Task: estimate the PBE0-D3(BJ)//ωB97X-D3(BJ) result for gaseous Ir(EtCp)(C2H4)2 (name: (ethylcyclopentadienyl)bis(ethylene)iridium) (remark: not checked against measurements; the ion is at best metastable).
Answer: adiabatic electron affinity -0.54 eV and anion vertical detachment energy 0.40 eV